Task: estimate the r2SCAN result for intermetallic FePt5 (P4/mmm) (remark: doubtful).
Answer: formation energy -0.1 eV/atom

Q: What does r2SCAN give for SbNi8CuSn2 (P3m1)?
A: The formation energy is -0.1 eV/atom.

Q: What does r2SCAN-L give for intermetallic FeCoAl2 (P4/mmm)?
A: The formation energy is -0.5 eV/atom.

Task: estimate the PET-OMat-S (machine-learned potential) result for intermetallic VRuCoPt (Pmmm).
Answer: formation energy -0.3 eV/atom

Task: estimate the HSE06 result for the molybdenum carbide Mo3C (Pnma).
Answer: formation energy 0.0 eV/atom

Task: estimate the LDA result for intermetallic NbRu4Al3 (Cmmm) (remark: doubtful: it includes the strain energy of another functional's geometry).
Answer: formation energy -0.6 eV/atom

Q: What does MACE-MPA-0 (machine-learned potential) give for intermetallic MgAg5 (P-62m)?
A: The formation energy is -0.1 eV/atom.

Q: What does PBEsol give for SnSi3S8 (C2)?
A: The formation energy is -0.6 eV/atom.

Q: What does PET-OMat-S (machine-learned potential) give for Mg3Hg3Se5Te (P3m1)?
A: The formation energy is -0.7 eV/atom.

Q: What does MS-PBEl give for the hafnium zirconium nickel silicide Hf2ZrNiSi4 (Pmm2) (remark: doubtful: it includes the strain energy of another functional's geometry)?
A: The formation energy is -0.4 eV/atom.

Q: What does r2SCAN+rVV10 give for Pb4HgSTe4 (I4mm)?
A: The formation energy is -0.4 eV/atom.

Task: estimate the r2SCAN+rVV10 result for Mg2Cd3Se4Te (Imm2) (remark: doubtful: it includes the strain energy of another functional's geometry).
Answer: formation energy -0.9 eV/atom

Task: estimate the rSCAN result for the cesium tantalum chloride CsTaCl3 (P6_3/mmc) (remark: doubtful: it includes the strain energy of another functional's geometry).
Answer: formation energy -1.5 eV/atom

Q: What does RPA@r2SCAN give for the cadmium zinc sulfide CdZn3S4 (P-4m2) (remark: doubtful: it includes the strain energy of another functional's geometry)?
A: The formation energy is -1.0 eV/atom.

Q: What does MACE-MPA-0 (machine-learned potential) give for intermetallic V2Fe3Co (P6_3/mmc)?
A: The formation energy is 0.0 eV/atom.

Q: What does LDA give for GaAl5P4As2 (Cm)?
A: The formation energy is -0.5 eV/atom.

Q: What does SevenNet-l3i5 (machine-learned potential) give for Cd3SnSi2O8 (C2/m)?
A: The formation energy is -1.7 eV/atom.

Q: What does SevenNet-0 (machine-learned potential) give for intermetallic Fe2Co3Ni2 (R3m)?
A: The formation energy is 0.0 eV/atom.

Q: What does r2SCAN give for the rubidium lithium iridium fluoride RbLiIrF6 (P312) (remark: doubtful: the run may have ended in a false, metastable or unconverged electronic or spin state)?
A: The formation energy is -2.4 eV/atom.

Q: What does r2SCAN give for Pt5Al6 (Immm)?
A: The formation energy is -1.0 eV/atom.

Task: estimate the LDA result for ScInGaNiO6 (R3) (remark: doubtful: it includes the strain energy of another functional's geometry).
Answer: formation energy -2.2 eV/atom

Task: estimate the r2SCAN result for the copper tantalum vanadium oxide CuTaVO6 (P-1) (P-1 atomic arrangement with 33% mixed pairs) (remark: not the ground state).
Answer: formation energy -2.3 eV/atom

Task: estimate the WC result for the vanadium molybdenum chromium nitride V2MoCrN4 (P-6m2) (remark: doubtful: it includes the strain energy of another functional's geometry).
Answer: formation energy -0.9 eV/atom

Q: What does rMS-RPBEl give for the lead tantalum oxide PbTa2O6 (P-31m) (remark: doubtful: it includes the strain energy of another functional's geometry)?
A: The formation energy is -2.3 eV/atom.